{"formula": "monoclinic Cs₂Cd₂SPo₂", "sg": "C2/m, no. 12", "xc": "hybrid DFT (HSE06)", "avg. distance from Cs to its 2 NNs [Å]": 3.440}